{"compound": "MoP", "space_group": "P-6m2", "system": "H trapped at a vacancy of Mo, H next to 2 Mo, including the vacancy's formation, H taken from H2 gas, removed Mo referred to the pure element", "method": "r²SCAN", "remark": "not checked against measurements", "E_sol (no ZPE) [eV]": 2.31, "ZPE-corrected solution energy [eV]": 2.36}
{"compound": "reaction Rh(acac)(CO)2(g) + Al(C2H5)3(g) → RhAl(s) + CH3CCC(CH3)O(g) + CH3CHO(g) + 2 C2H4(g) + 2 CO(g) + 2 H2(g)", "system": "acac: acetylacetonate", "method": "rev-vdW-DF2", "remark": "this method missed its lab check, putting depositions too far uphill", "ΔEel for the reaction [eV]": 3.95, "reaction free energy ΔG(T = 200 °C, pi = 1 bar for each gas) [eV]": -0.82, "reaction free energy ΔG(T = 300 °C, pi = 1 bar for each gas) [eV]": -1.67, "reaction free energy ΔG(T = 400 °C, pi = 1 bar for each gas) [eV]": -2.51}
{"compound": "α-cristobalite SiO2(101) with 4.9 single silanols per nm²", "system": "reaction O-H* + GaMe3 → O-GaMe2* + CH4 (first ligand exchange), 1.63 nm² cell", "method": "r²SCAN+rVV10", "d(H–C) at the TS (bond formed) [Å]": 1.47, "d(Ga–O) at the TS (bond formed) [Å]": 2.15, "TS bond length of the O–H bond that is cleaved [Å]": 1.19, "TS bond length of the Ga–C bond that is cleaved [Å]": 2.14, "lower bound on ν_imag at the transition state [cm⁻¹]": 1093}
{"compound": "InCa2N", "space_group": "Cmcm", "system": "r2SCAN-optimized geometry with lattice parameters a < c < b", "method": "LAK", "average Fermi velocity [×10⁵ m/s]": 5.28}
{"compound": "P21/c HfO2 co-doped with 3.12% Al and 3.12% Gd on the cation sublattice, charge-compensated by vacancies on 1.56% of O sites", "system": "stress-free, Hf30AlGdO63 SQS supercell, one configuration", "method": "r²SCAN", "remark": "not checked against measurements", "shortest lattice parameter of the pseudocubic cell [Å]": 5.126, "second-longest pseudocubic lattice parameter [Å]": 5.182, "longest edge of the pseudocubic cell [Å]": 5.282}
{"compound": "decomposition of surface-bound CH3O to surface-bound HCHO and hydrogen adatom on Rh(211)", "method": "harmonic transition-state theory on optB88-vdW//rev-vdW-DF2", "remark": "the same calculation in rev-vdW-DF2 missed its lab check on barriers", "log10(k1/s⁻¹), forward step, T = 200 °C": 6.4, "log10(k1/s⁻¹), forward step, T = 300 °C": 7.5, "log10(k1/s⁻¹), forward step, T = 400 °C": 8.2, "log10 of the reverse rate coefficient in s⁻¹ per surface site at 300 °C, for unit coverages of the reacting species": 6.2}
{"compound": "adsorbate layer of NH on Mo3Si(110) with Si termination", "system": "A = 1.35 nm²", "method": "r²SCAN+rVV10//rev-vdW-DF2", "remark": "not checked against measurements; the surface itself rearranges", "ΔEf per adsorbate at 11.8 nm^-2 vs. NH3(g) and H2(g), mean [eV]": -0.30, "ΔEf per adsorbate at 13.3 nm^-2 vs. NH3(g) and H2(g), mean [eV]": -0.23, "ΔEf per adsorbate at 14.0 nm^-2 vs. NH3(g) and H2(g), mean [eV]": -0.19, "ΔEf per adsorbate at 14.8 nm^-2 vs. NH3(g) and H2(g), mean [eV]": -0.18, "ΔEf per adsorbate at 15.5 nm^-2 vs. NH3(g) and H2(g), mean [eV]": -0.14, "ΔEf per adsorbate at 16.3 nm^-2 vs. NH3(g) and H2(g), mean [eV]": -0.03}
{"compound": "gas-phase reaction Ru(CO)4(PH3) → Ru(CO)4 + PH3", "method": "ωB97M-V//PBE0-D3(BJ)", "remark": "this method missed its lab check", "bond dissociation enthalpy (BDE) at 298 K [kJ mol⁻¹]": 120.9, "ΔGr at 298 K and 1 bar [kJ mol⁻¹]": 77, "ΔGr at 500 K and 1 bar [kJ mol⁻¹]": 46, "ΔGr at 700 K and 1 bar [kJ mol⁻¹]": 16}
{"compound": "amorphous In-Zn mixed oxide with a molar In-to-Zn ratio of 1:5", "system": "O atom (bonded to 1 In and 3 Zn; 3.27 Å from the defect) at an O vacancy (charge +2; the missing O was bonded to 3 In; nearest metals In at 2.1 Å, In at 2.3 Å, In at 2.9 Å, Zn at 2.9 Å and Zn at 3.1 Å)", "method": "LAK on r²SCAN geometries", "remark": "such values missed their lab check; a learned potential made the glass; includes a lasting rearrangement of the glass", "¹⁷O QCC (C_Q) [MHz]": 1.62}
{"compound": "InGaZnO4 in the amorphous phase", "system": "O atom (bonded to 1 In, 1 Ga and 1 Zn; 2.79 Å from the defect) at an O vacancy holding two H (charge +2; as one H on metal and a hydroxyl; the missing O was bonded to 3 In and 1 Zn; nearest metals Zn at 1.7 Å, In at 2.2 Å, In at 2.3 Å, In at 2.5 Å and Zn at 3.0 Å)", "method": "r²SCAN", "remark": "such values missed their lab check; a learned potential made the glass", "¹⁷O QCC (C_Q) [MHz]": 3.80, "quadrupolar asymmetry": 0.89}
{"compound": "Ge dangling bond (backed by two Ge and one O) with P in place of the Ge near the interface of HfO2 on Ge(001)", "system": "distance from interface 2 0.3 Å, within Ge, underside (001) face adjoining HfO2", "method": "HSE", "remark": "one site in one model; this method missed its lab check", "P-31 Fermi-contact coupling constant of the atom with the highest spin density, charge state -1 [MHz]": 50.6}
{"compound": "the (213) twin boundary in C11b WSi2", "method": "PBEsol + Landauer transport", "remark": "the same calculation in r2SCAN missed its lab check on pure metals' clean boundaries; sensitive to the cell, as the crystal has few channels", "area-normalized resistance [fΩ m²]": 15.8, "average electron reflection coefficient [%]": 71.6, "ballistic Landauer conductance per unit area [×10¹⁵ S/m²]": 0.04534}
{"compound": "the aqueous cleavage of the Ga-O bond of Ga(OH)2(H2O)-OZn(OH)(H2O)2 (a cluster model of an oxide of In, Ga, Zn or Sn, such as IGZO or ITO) by H2O2 (keeping its O-O bond)", "system": "3 further explicit waters, etchant at 1 mol/L, a path on which the metal first binds the new group", "method": "ωB97M-V/C-PCM//B3LYP-D4", "remark": "this method missed its lab check; includes the metal's uptake of water; the metal may hold too few waters; forms with a further bridge, which can be much lower, were left out", "reactant-complex free energy at 25 °C, referenced to the free reactants [kJ mol⁻¹]": -5.3, "G_rel of the Ga–O bond-forming, H-transfer transition state TS1 (25 °C, zero at separated reactants) [kJ mol⁻¹]": 31.3, "relative Gibbs energy ΔG of the intermediate (bond uncleaved, incoming non-water group bound to the metal, 25 °C, separated reactants as zero) [kJ mol⁻¹]": -0.5, "relative free energy of TS2 at 25 °C (Ga-O cleavage, separated reactants taken as zero) [kJ mol⁻¹]": 41.6, "ΔG of the product complex vs. separated reactants (25 °C) [kJ mol⁻¹]": 5.6}
{"compound": "step in which adsorbed RuH2(PF3)4 and adsorbed H react to give adsorbed RuH(PF3)4 and adsorbed H2 on Ru(0001)", "method": "harmonic transition-state theory on rev-vdW-DF2", "remark": "this method missed its lab check on barriers; a bond is so stretched that an adsorbate may be little more than its pieces; only an estimate, as no saddle converged", "log10 of the reverse rate coefficient in s⁻¹ per surface site at 300 °C, for unit coverages of the reacting species": 2.6}
{"compound": "diamond cubic Si", "space_group": "Fd-3m", "system": "As on Si's site next to interstitial C, charge 0, spin 1/2, about Cs symmetry, nucleus: Si with 1 C at 1.85 Å and 3 Si at 2.35 to 2.44 Å, 1.85 Å from the atom with the most spin", "method": "PBEsol on HSE06 geometries", "remark": "sensitive to the k-mesh; the isotropic part lacks core polarization", "isotropic HFCC of ²⁹Si [MHz]": 15.4, "b(²⁹Si) (A∥ = a + 2b) [MHz]": 0.20}
{"compound": "gaseous TeCl(OMe)", "system": "name: chloro(methoxo)tellurium", "method": "ωB97M-V without VV10//ωB97X-D3(BJ)", "μ [D]": 1.89}
{"compound": "β-gallium oxide", "system": "Ni substituting for Ga (NiGa), octahedral Ga site, charge -1, 2 unpaired electrons, no free-carrier scattering, 1e20 defects/cm³, averaged over directions", "method": "PBEsol (partly with r²SCAN force constants) + T-matrix and Boltzmann transport", "remark": "the same calculation in r2SCAN missed its lab check on dopants that give free carriers; the defect's scattering is probably a little low; leaves out scattering by the defect's spin or reorientation", "κph at T = 200 K [W m-1 K-1]": 27.2, "κph at T = 400 K [W m-1 K-1]": 11.9, "κph at T = 600 K [W m-1 K-1]": 7.71}
{"compound": "TaC", "space_group": "Fm-3m", "system": "Ag migration by the interstitial mechanism", "method": "PBEsol on r²SCAN geometries", "remark": "not checked against measurements", "Em (3D) [eV]": 2.96, "E_sol of Ag at the highest saddle point (μ_Ag = E_bulk) [eV]": 13.39, "true interstitial energy above the ground-state configuration on a host lattice site [eV]": 1.04, "diffusion barrier between interstitial sites, excluding paths that rest on a host atom's site [eV]": 1.92}
{"compound": "an adlayer of SiF on Ni/Si-terminated NiSi(111)", "system": "1.16 nm² cell", "method": "RPBE//rev-vdW-DF2", "remark": "not checked against measurements; at best metastable in rev-vdW-DF2; lies above a mixture of thinner and denser layers in rev-vdW-DF2", "integral formation energy per adsorbate at 12.1 nm⁻² coverage, vs. HF(g), SiH4(g) and H2(g) [eV]": -0.68}
{"compound": "Mo (molybdenum)", "space_group": "Im-3m", "system": "freestanding 1.18 nm thick membrane with (111) surface orientation, made, [1-21] transport, 13 ML slab, 300 K", "method": "PBEsol on rescaled r²SCAN geometries", "remark": "not checked against measurements", "ballistic conductance per unit width G/W [G₀/nm]": 7.68, "ballistic Landauer conductance per cross-sectional area G/A [×10¹⁵ S/m²]": 0.507, "ballistic conductance per area normalized to the bulk value": 0.396, "conductivity relative to bulk at the same constant relaxation time": 0.146}
{"compound": "O on B's site beside an adatom of H in free-standing monolayer h-BN", "method": "rev-vdW-DF2", "remark": "the same atoms are lower as another defect; depends on the cell's size; not checked against measurements", "formation energy when neutral (from O2 gas, H2 gas and α-B) [eV]": 5.03}
{"compound": "InGaZnO4 (R3m) with Hf on 11.1% of the Zn sites (1.4×10²¹ cm⁻³)", "system": "crystal with Ga and Zn in separate layers, periodic array of neutral dopants, at the undoped r2SCAN lattice, no spin-orbit coupling", "method": "LAK on r²SCAN geometries", "remark": "the same calculation in HSE06 missed its lab check", "BM shift (undoped host, RBA, same electron density n) [eV]": 1.854, "optical effective mass of the undoped host in the rigid-band approximation at the same electron concentration [m₀]": 0.627, "unscreened plasma frequency ħω_p (rigid-band model of the undoped host, same electron density) [eV]": 2.45}
{"compound": "beta-silicon nitride", "space_group": "P63/m", "system": "C substituting for Si (CSi), charge -1, spin 1/2, about C1 symmetry, nucleus: N with 2 Si at 1.62 to 1.63 Å, 2.43 Å from the atom with the most spin", "method": "HSE", "remark": "this charge is never the stable one", "¹⁴N HFC principal value Aii (lowest in magnitude) [MHz]": 19.2, "¹⁴N HFC principal value Aii (second largest in magnitude) [MHz]": 19.3, "largest-magnitude principal component of the nitrogen-14 hyperfine interaction [MHz]": 24.7, "part of the ¹⁴N hyperfine constant a_iso due to core-electron spin polarization [MHz]": -1.18}
{"compound": "bare CoSi2(111) slab whose topmost trilayer is Si–Co–Si", "system": "O atom (bonded to H and Si, and to Si of the surface) of intact adsorbed SiMe3(OH), adsorbate coverage of 0.91 per nm²", "method": "RPBE ΔSCF on r²SCAN+rVV10 geometries", "remark": "its lab check passed, but had no case like this", "O 1s XPS peak position on a Fermi-referenced binding-energy scale calibrated with one measured line [eV]": 533.20}
{"compound": "SiHCl3 adsorbate on (021)-oriented C49 TiSi2 terminated by its Si plane (lattice constants a < c < b)", "method": "rev-vdW-DF2", "r_max(Cl–Si), adsorbate-internal bonds [Å]": 2.05, "internal Si-H bond length of the adsorbate [Å]": 1.48}
{"compound": "(10-14) MgCl2", "system": "reaction Mg* + 2 Cl* + Hacnac(g) → Mg vacancy + MgCl(acnac)(g) + HCl(g) (acnac = 4-iminopent-2-en-2-olate) at a top Mg atom (originally bonded to 5 Cl), cell area 1.56 nm²", "method": "RPBE//r²SCAN+rVV10", "remark": "r2SCAN+rVV10 missed its lab check on which materials etch", "overall ΔE per removed atom [eV]": 1.68}
{"compound": "gas-phase reaction Al(CH3)3 + cyclo[OSiH2OSiH2OSiH2] → Al(OSiH2OSiH2OSiH2CH3)(CH3)2", "system": "second reactant: a molecular model of a siloxane ring of three Si; surface modeled: silica", "method": "r²SCAN-D4//ωB97X-D3(BJ)", "remark": "not checked against measurements; the new group bends back onto the metal, which a surface may not allow", "enthalpy of reaction at 298 K [kJ mol⁻¹]": -126.4}
{"compound": "bare zinc-blende ZnS(110)", "method": "HSE06 ΔSCF on r²SCAN+rVV10 geometries", "remark": "its lab check passed, but had no case like this", "S 2p3/2 core ionization energy at an interior site around 4 Å deep (from the vacuum level, calibrated to one experimental peak) [eV]": 167.06}
{"compound": "wurtzite GaN", "space_group": "P63mc", "system": "B on Ga's site next to a vacancy of Ga, charge -3, atom: B with 4 N at 1.50 to 1.72 Å, part of the defect", "method": "r²SCAN", "QTAIM atomic charge of B in the ground state [e]": 2.18}
{"compound": "initially clean m-ZrO2(-111) with substitutional S_O at an areal density of 0.8 nm⁻²", "system": "reaction O(surface) + H2S(g) → S(surface) + H2O(g), cell area 1.33 nm²", "method": "rev-vdW-DF2//r²SCAN+rVV10", "remark": "not checked against measurements", "integral reaction energy at this coverage, averaged from zero coverage [eV]": -0.36}
{"compound": "B20 ruthenium monosilicide", "system": "Sn substituting for Si (SnSi), chemical potentials referenced to the elemental phases", "method": "HSE", "remark": "an unsure finite-size correction; not checked against measurements", "defect formation enthalpy with the Fermi energy at midgap [eV]": 2.07, "most stable charge state with the Fermi level at midgap [e]": 0.00, "formation energy E_f of the defect with charge 0 for a Fermi level at the top of the valence band [eV]": 2.07, "formation energy E_f of the defect with charge -1 for a Fermi level at the top of the valence band [eV]": 2.56}
{"compound": "gas-phase reaction Al(CH2CHCH2)(N(CH3)2)2 → Al(N(CH3)2) + CH3N(CH3)CH2CHCH2", "method": "r²SCAN+rVV10//PBE0-D3(BJ)", "remark": "the same calculation in ωB97M-V missed its lab check on main-group barriers; the saddle lies below the separated products", "ΔH‡(298 K), single step [kJ mol⁻¹]": 154.7}